Q: What does LAK give for triclinic As<sub>4</sub>CaNiPdSr (P1, triclinic) (remark: doubtful: it includes the strain energy of another functional's geometry)?
A: The formation energy referenced to the Amm2 phases of Sr<sub>2</sub>PdNiAs<sub>4</sub> and Ca<sub>2</sub>PdNiAs<sub>4</sub> is 4.749 meV/atom.